Computed values

r²SCAN gives an O atom (bonded to 1 In, 2 Ga and 1 Zn; 2.78 Å from the defect) at an O vacancy holding one H (charge +1; as H on metal; the missing O was bonded to 2 In and 1 Ga; nearest metals Ga at 1.9 Å, In at 2.1 Å, In at 2.5 Å, Ga at 3.5 Å and In at 3.5 Å) in a-InGaZnO₄ model prepared by cooling at 270 K/ps (remark: such values missed their lab check; a learned potential made the glass) a C_Q(¹⁷O) of 3.09 MHz and an EFG tensor asymmetry of 0.61.